Computed values

[r2SCAN+rVV10] Pd3S(001) with an In(001) overlayer, fit 2: minimum distance across the interface d_min = 2.65 angstrom
[r2SCAN+rVV10 with HSE06 band edges] t-ZrO2(100)/cubic ZnS(100) junction: hole barrier from ZrO2 into ZnS = -2.24 eV, electron barrier from ZnS into ZrO2 = 0.0468 eV
[r2SCAN+rVV10] Nb3B2(110) with a Pt(111) overlayer: work of separation = 6.00 J m-2, minimum distance across the interface d_min = 2.61 angstrom, work function of Pt minus that of Nb3B2 = 0.943 eV
[r²SCAN] YTaN2 [Pnma], (112) surface: surface energy = 1.7 J m-2
[r2SCAN+rVV10] HgCdTe2(001) [zincblende (100)] with a LaRh2(111) overlayer (remark: this method failed a lab check: work of separation): work of separation = 1.94 J m-2
[r2SCAN+rVV10] FeGa3(001) with a ScSe(100) overlayer (remark: this method failed a lab check: work of separation): work of separation = 1.32 J m-2
[r2SCAN+rVV10] BaO(100) with a CoAl(110) overlayer: minimum distance across the interface d_min = 3.32 angstrom, dipole-induced potential shift at the interface = 1.81 eV
[HSE06 with r2SCAN's spin-orbit shift] HfS2/SnSb2Te4 van der Waals heterostructure (remark: unreliable, as it has next to no gap): calculated band gap E_g of SnSb2Te4 = 0.585 eV, calculated band gap E_g of HfS2 = 2.01 eV
[r2SCAN+rVV10 with HSE06 band edges] MoTeSe/GaSe van der Waals heterostructure: electron barrier from GaSe into MoTeSe = -0.824 eV
[r2SCAN with hybrid band edges] amorphous LaYO3/4H-SiC (remark: a learned potential made the glass): valence band offset (barrier for holes) = 2.29 eV
[r2SCAN+rVV10] C2/m TiO(20-1) on Fm-3m TiN(100): work of separation = 3.57 J m-2, minimum distance across the interface d_min = 2.07 angstrom, work function of TiO minus that of TiN = -0.0712 eV
[r2SCAN+rVV10 with HSE06 band edges] R-3m Sb2Te3(0001) on P63mc AlN(11-20): hole barrier from Sb2Te3 into AlN = 1.55 eV, electron barrier from AlN into Sb2Te3 = -3.89 eV
[r2SCAN+rVV10] La3TaO7(110) with an ε-GaSe(0001) overlayer: work of separation = 0.295 J m-2, minimum distance across the interface d_min = 2.98 angstrom, dipole-induced potential shift at the interface = 0.210 eV
[r2SCAN+rVV10 with HSE06 band edges] Fm-3m BaF2(110) on F-43m LuNiSb(110), fit 2: hole barrier from BaF2 into LuNiSb = -6.74 eV, electron barrier from LuNiSb into BaF2 = 1.75 eV
[r2SCAN+rVV10 with HSE06 band edges] AlF3(01-12)/AlN(10-10) junction: hole barrier from AlF3 into AlN = -4.44 eV, electron barrier from AlN into AlF3 = 0.661 eV
[HSE06 with spin–orbit coupling] SiGe (Ge fraction 0.84375)–SiGe (Ge fraction 0.96875) heterointerface, strained to Ge (001): electron barrier from Si0.15625Ge0.84375 into Si0.03125Ge0.96875 = -0.0329 eV, hole barrier from Si0.15625Ge0.84375 into Si0.03125Ge0.96875 = -0.0778 eV, calculated band gap E_g of Si0.15625Ge0.84375 = 0.844 eV, calculated band gap E_g of Si0.03125Ge0.96875 = 0.733 eV